Relaxed structures from a DFT study of the aqueous cleavage of the Si-Si bond of SiH(SiH3)(OH)-SiH3 (a cluster model of silicon) by OH⁻ with N(CH3)4⁺; 3 further explicit waters, its parts already together

They can include metastable forms and fragments. Learned potentials proposed many of the starting structures.

The reactants' complex (4 C, 27 H, 1 N, 5 O and 3 Si atoms, singlet), relaxed in B3LYP-D4 in a continuum of water:
40
pbc="F F F"
O 1.866 -0.857 -0.432
Si 1.366 -1.78 -1.662
Si -0.469 -3.16 -1.106
Si 0.777 -0.514 -3.567
O 2.135 1.754 -0.431
C -1.399 0.89 -0.52
N -2.05 1.14 0.806
C -2.398 -0.171 1.445
C -3.297 1.946 0.608
C -1.102 1.891 1.691
O 1.241 -1.107 2.103
O 2.479 1.431 2.364
O 4.427 -1.056 0.311
H 1.989 0.76 -0.49
H 2.432 -2.728 -2.136
H -0.742 -4.138 -2.199
H -1.721 -2.386 -0.886
H -0.213 -3.943 0.137
H -0.348 0.423 -3.293
H 1.918 0.31 -4.062
H 0.35 -1.399 -4.689
H 1.267 2.146 -0.603
H -1.155 1.857 -0.977
H -0.485 0.311 -0.353
H -2.096 0.331 -1.154
H -2.868 0.029 2.415
H -1.477 -0.749 1.577
H -3.091 -0.706 0.785
H -3.761 2.117 1.587
H -3.024 2.9 0.143
H -3.976 1.384 -0.043
H -0.198 1.289 1.823
H -0.857 2.844 1.208
H -1.592 2.066 2.657
H 1.451 -1.072 1.119
H 1.771 -1.841 2.445
H 2.067 0.541 2.409
H 2.393 1.662 1.413
H 4.914 -1.417 -0.443
H 3.479 -0.999 -0.001

The products' complex (4 C, 27 H, 1 N, 5 O and 3 Si atoms, singlet), relaxed in B3LYP-D4 in a continuum of water:
40
pbc="F F F"
O -0.247 -3.019 1.303
Si -1.582 -2.02 1.249
Si -1.259 -0.204 2.742
Si 2.693 -1.778 2.879
O -0.506 -2.052 -2.311
C 0.926 0.717 -0.663
N 0.327 1.971 -1.224
C -0.587 2.588 -0.209
C 1.419 2.939 -1.565
C -0.453 1.641 -2.461
O -3.727 0.384 -0.671
O 1.585 -2.752 -0.725
O -1.948 -1.508 -0.221
H 0.461 -2.871 0.628
H -2.654 -2.873 1.865
H -2.403 0.755 2.666
H -0.027 0.589 2.475
H -1.181 -0.649 4.165
H 2.908 -3.182 2.452
H 1.555 -1.709 3.825
H 3.919 -1.285 3.557
H -0.896 -2.827 -2.739
H 1.588 0.28 -1.418
H 0.114 0.023 -0.422
H 1.49 0.974 0.241
H -0.006 2.811 0.693
H -1.009 3.507 -0.632
H -1.386 1.873 0.019
H 2.077 2.473 -2.307
H 0.964 3.849 -1.974
H 1.977 3.169 -0.649
H -1.25 0.938 -2.192
H -0.879 2.568 -2.862
H 0.227 1.185 -3.19
H -3.039 -0.321 -0.469
H -3.579 1.07 -0.004
H 2.169 -1.984 -0.638
H 0.903 -2.486 -1.396
H -1.102 -1.856 -1.512
H 2.419 -0.93 1.696

An intermediate (4 C, 27 H, 1 N, 5 O and 3 Si atoms, singlet), relaxed in B3LYP-D4 in a continuum of water:
40
pbc="F F F"
O 1.473 0.077 -2.481
Si -0.253 -0.36 -1.937
Si -0.293 -2.3 -3.285
Si -1.14 1.644 -2.802
O -1.86 -0.823 -1.123
C 0.872 2.181 1.342
N -0.075 1.525 2.302
C 0.39 0.128 2.587
C -0.115 2.309 3.578
C -1.447 1.48 1.699
O 1.545 -3.062 0.686
O -1.258 -2.769 0.592
O 3.034 -1.745 -1.323
H -2.599 -0.985 -1.728
H 0.315 -0.388 -0.567
H -1.671 -2.694 -3.709
H 0.257 -3.48 -2.553
H 0.517 -2.182 -4.535
H -0.462 2.107 -4.051
H -2.6 1.575 -3.112
H -0.984 2.759 -1.818
H 1.597 0.153 -3.439
H 0.889 1.595 0.417
H 0.516 3.199 1.144
H 1.868 2.206 1.799
H 1.391 0.178 3.032
H -0.316 -0.337 3.284
H 0.419 -0.428 1.643
H -0.81 1.816 4.268
H -0.459 3.326 3.352
H 0.895 2.333 4.004
H -1.404 0.891 0.777
H -1.765 2.507 1.484
H -2.127 1.012 2.419
H 1.986 -2.566 -0.038
H 0.58 -2.908 0.578
H -1.637 -3.595 0.255
H -1.543 -2.067 -0.063
H 3.773 -1.283 -0.9
H 2.503 -1.028 -1.779

An intermediate (4 C, 27 H, 1 N, 5 O and 3 Si atoms, singlet), relaxed in B3LYP-D4 in a continuum of water:
40
pbc="F F F"
O 2.491 0.335 0.253
Si 2.215 1.9 -0.184
Si 2.981 2.319 -2.367
Si -0.84 2.499 2.701
O 0.615 2.312 -0.181
C -2.488 -1.618 2.053
N -1.296 -1.723 1.151
C -1.276 -3.073 0.501
C -0.044 -1.537 1.955
C -1.371 -0.66 0.097
O 1.893 -1.578 -1.527
O -1.044 1.656 -2.226
O -0.018 -0.66 -3.237
H 2.264 -0.382 -0.401
H 2.933 2.703 0.839
H 2.28 1.453 -3.353
H 2.747 3.738 -2.754
H 4.441 2.049 -2.48
H -2.276 2.007 2.858
H -0.232 1.665 3.825
H -0.991 3.801 3.482
H 0.137 2.392 0.736
H -3.393 -1.754 1.45
H -2.416 -2.4 2.819
H -2.485 -0.625 2.518
H -2.199 -3.192 -0.079
H -0.402 -3.128 -0.158
H -1.215 -3.837 1.284
H -0.012 -2.311 2.732
H -0.065 -0.539 2.407
H 0.816 -1.63 1.284
H -2.29 -0.809 -0.483
H -0.493 -0.75 -0.548
H -1.38 0.318 0.59
H 2.67 -1.779 -2.069
H 1.212 -1.242 -2.166
H -0.456 1.932 -1.477
H -1.017 2.392 -2.854
H 0.385 -0.444 -4.091
H -0.381 0.2 -2.9
